Computed values

Within B3LYP-D4/C-PCM, the third transition state in the aqueous cleavage of the Si-N bond of Si(NHSiH3)(NH2)2-NHSiH3 (a cluster model of silicon nitride) by HF with H3PO4 (3 further explicit waters, etchant at 1 mol/L, its parts already together, associative path; at this point: 2 H transfers) is found to have a Si–N distance to the leaving group of 1.862 Å and a modulus of the imaginary frequency ωi of 796 cm⁻¹.
Within ωB97X-D3(BJ), the transition state of the gas-phase ligand exchange Ti(N(CH3)2)4 + SiH(CH3)3 → TiH(N(CH3)2)3 + Si(CH3)3(N(CH3)2) (singlet path) is found to have a forming Si–N bond length of 2.14 Å and a forming-bond Si-N Mayer BO of 0.41.
Within B3LYP-D4/C-PCM, the sixth intermediate in the aqueous cleavage of the Si-N bond of Si(NH2)2(OH)-NH2 (a cluster model of silicon nitride) by HF with H3PO4 (3 further explicit waters, etchant at 1 mol/L, its parts already together, associative path; at this point: adduct) is found to have a Si–N distance to the leaving group of 1.942 Å, a Si–F distance to the incoming group of 1.708 Å and an angle between the newly bound group and the leaving group at the reaction center of 87 °.
Within B3LYP-D4/C-PCM, the fifth transition state in the aqueous cleavage of the Si-N bond of Si(SiH3)2(NH2)-NHSiH3 (a cluster model of silicon-rich nitride) by water (helped by H3PO4) (3 further explicit waters, etchant at 1 mol/L, associative path; at this point: Si-O breaks) is found to have a Si–N distance to the leaving group of 2.012 Å and a modulus of the imaginary frequency ωi of 95 cm⁻¹.
Within B3LYP-D4/C-PCM, the first intermediate in the aqueous cleavage of the Si-N bond of Si(NHSiH3)2(NH2)-NHSiH3 (a cluster model of silicon nitride) by two HF (3 further explicit waters, etchant at 1 mol/L, its parts already together, associative path; at this point: adduct) is found to have a Si–N distance to the leaving group of 1.762 Å, a Si–F distance to the incoming group of 1.747 Å and an angle between the newly bound group and the leaving group at the reaction center of 89 °.
the second reaction intermediate for Si–N bond cleavage by HF in the silicon nitride cluster model Si(NH2)3-NH2 in aqueous solution (1 further explicit water, etchant at 1 mol/L, associative path; at this point: adduct) was studied in B3LYP-D4/C-PCM, where its Si–N distance to the leaving group equals 2.041 Å, its Si–F distance to the incoming group equals 1.716 Å and its angle between the newly bound group and the leaving group at the reaction center equals 179 °.
Within B3LYP-D4/C-PCM, the first intermediate of aqueous Si-N bond cleavage by H2O, assisted by NH3, in Si(OH)3-NHSi(OH)3 (silicon nitride cluster model) (3 further explicit waters, etchant at 1 mol/L, associative path; at this point: adduct) is found to have a Si–N distance to the leaving group of 1.755 Å.
Within B3LYP-D4/C-PCM, the initial intermediate of aqueous cleavage of the Si-N bond in SiF3-NHCH3, a cluster model for SiCN, by HF together with H3O⁺ (3 further explicit waters, etchant at 1 mol/L, its parts already together, associative path; at this point: adduct) is found to have a Si–N distance to the leaving group of 1.894 Å, a Si–O distance to the incoming group of 1.782 Å and an angle between the newly bound group and the leaving group at the reaction center of 178 °.
the initial intermediate of aqueous F⁻ cleavage of the Si-N bond in Si(OH)3-NHSiH3, a cluster model for silicon nitride (6 further explicit waters, etchant at 1 mol/L, associative path; at this point: adduct) was studied in B3LYP-D4/C-PCM, where its Si–N distance to the leaving group equals 1.736 Å, its Si–F distance to the incoming group equals 1.783 Å and its angle between the newly bound group and the leaving group at the reaction center equals 88 °.
INT1 for aqueous HF/H3O⁺ cleavage of the Si-N bond in SiF3-NHSiF3, a silicon nitride cluster model (3 further explicit waters, etchant at 1 mol/L, its parts already together, associative path; at this point: adduct) was studied in B3LYP-D4/C-PCM, where its Si–N distance to the leaving group equals 1.732 Å.
Within B3LYP-D4/C-PCM, the first transition state in the aqueous cleavage of the Si-N bond of Si(OSiH3)2(NH2)-NHSiH3 (a cluster model of silicon oxynitride) by OH⁻ with N(CH3)4⁺ (3 further explicit waters, etchant at 1 mol/L, its parts already together, associative path; at this point: Si-O forms) is found to have a Si–N distance to the leaving group of 1.710 Å, a modulus of the imaginary frequency ωi of 88 cm⁻¹, a forming Si–O bond distance of 2.672 Å and an angle between the incoming and leaving groups at the reaction center of 75 °.
Within B3LYP-D4/C-PCM, the fifth transition state in the aqueous cleavage of the Si-N bond of Si(NH2)3-NHSiH3 (a cluster model of silicon nitride) by HF with H3PO4 (3 further explicit waters, etchant at 1 mol/L, its parts already together, associative path; at this point: Si-N breaks) is found to have a Si–N distance to the leaving group of 3.277 Å and a modulus of the imaginary frequency ωi of 72 cm⁻¹.